compound, space group, system, functional, result
VTaO5, Pm, on the lattice of TaNbO5, DFT-PBE, theoretical direct band gap 0.932 eV
GaInSc2O6, Cm, +2.4% biaxial strain in the (001) plane, SevenNet-0+D3(BJ) (machine-learned potential), atomic volume 12.3 A^3/atom